AlGa$_{2}$N$_{2}$P (P3m1) by HSE06 -> calculated energy gap 0.00 eV
NiAu$_{2}$Sn$_{4}$ (R$\bar{3}$m), lattice parameters set to PdAu$_{2}$Sn$_{4}$ values by HSE12s -> calculated energy gap 0.00 eV
Ag2ZnAlTe4 (Ama2) by PBEsol -> calculated energy gap 0.00 eV
PtVSe3Te (Cm, monoclinic), (100) in-plane biaxial strain of +1% by PBEsol+DMFT -> calculated energy gap 0.00 eV
Ca$_{2}$IrBiO$_{6}$ (R$\bar{3}$) by LDA -> calculated energy gap 0.00 eV
stannite-type Cu2HgSnTe4, -1.2% strain applied along the [001] axis by SOGGA -> calculated energy gap 0.00 eV
Cs$_{2}$LiBiI$_{6}$ (Fm$\bar{3}$m) by HSE12s -> calculated energy gap 2.80 eV
CrInTe$_{4}$ (P2/m) by M06-SX -> calculated energy gap 0.00 eV
NaGaCl3Br (Cm), Cm order with 44% unlike pairs by HSE06 -> calculated energy gap 5.21 eV
Ag$_{2}$ZnSnS$_{4}$ (Aem2) by HSE06 -> calculated energy gap 1.25 eV
HgCdSeTe (R3m), lattice parameters set to HgMgSeTe values by mBJ -> calculated energy gap 0.32 eV
YLuTa$_{2}$O$_{8}$ (I$\bar{4}$) by HSE06 -> calculated energy gap 6.04 eV